Calculated properties

Q: What does r2SCAN meta-GGA give for chalcopyrite ZnSnP2 (I-42d)?
A: The elastic stiffness coefficient c13 is 54.09 GPa, the elastic stiffness coefficient c33 is 114.4 GPa, the elastic stiffness coefficient c44 is 57.15 GPa, the ν_VRH is 0.252, the isotropic aggregate VP is 5.401 km s⁻¹ and the transverse acoustic velocity vT in polycrystalline form is 3.108 km s⁻¹.

Task: estimate the DFT-LDA result for the magnesium zinc selenide MgZn2Se3 (P3m1).
Answer: elastic stiffness coefficient c13 47.51 GPa, elastic stiffness coefficient c33 117.0 GPa and elastic stiffness coefficient c44 13.99 GPa

Task: estimate the DFT (PBE) result for 2H-AlP.
Answer: elastic stiffness coefficient c13 41.04 GPa, elastic stiffness coefficient c33 168.3 GPa, elastic stiffness coefficient c44 37.50 GPa, ν_VRH 0.268, hardness (Vickers, empirical estimate) 6.862 GPa and isotropic aggregate VP 7.885 km s⁻¹
Measurements on AlP (zincblende, F-43m) find a Vickers hardness of 9.4 GPa.

Q: What does r2SCAN meta-GGA give for HfWSi (P3m1)?
A: The elastic stiffness coefficient c13 is 143.8 GPa, the elastic stiffness coefficient c33 is 263.2 GPa, the elastic stiffness coefficient c44 is 90.12 GPa, the ν_VRH is 0.404, the isotropic aggregate VP is 4.141 km s⁻¹ and the transverse acoustic velocity vT in polycrystalline form is 1.665 km s⁻¹.

Task: estimate the optB88-vdW result for ordered W0.5Mo0.5O2 (P-6m2).
Answer: elastic stiffness coefficient c13 21.77 GPa, elastic stiffness coefficient c33 80.71 GPa and elastic stiffness coefficient c44 16.67 GPa

Task: estimate the DFT (PBEsol) result for Al5P4As (I-4).
Answer: elastic stiffness coefficient c13 63.93 GPa, elastic stiffness coefficient c33 123.8 GPa, elastic stiffness coefficient c44 57.93 GPa, ν_VRH 0.275, hardness (Vickers, empirical estimate) 6.710 GPa and isotropic aggregate VP 7.352 km s⁻¹

Q: What does PBE+D4 give for Al3As2Sb (I-4m2)?
A: The elastic stiffness coefficient c13 is 48.75 GPa, the elastic stiffness coefficient c33 is 96.85 GPa, the elastic stiffness coefficient c44 is 46.69 GPa, the ν_VRH is 0.264, the hardness (Vickers, empirical estimate) is 5.527 GPa and the isotropic aggregate VP is 5.389 km s⁻¹.

Q: What does DFT-LDA give for the zirconium titanium cobalt phosphide ZrTiCo2P2 (P-4m2)?
A: The elastic stiffness coefficient c13 is 130.7 GPa, the elastic stiffness coefficient c33 is 346.7 GPa, the elastic stiffness coefficient c44 is 99.73 GPa, the ν_VRH is 0.280, the isotropic aggregate VP is 7.290 km s⁻¹ and the transverse acoustic velocity vT in polycrystalline form is 4.027 km s⁻¹.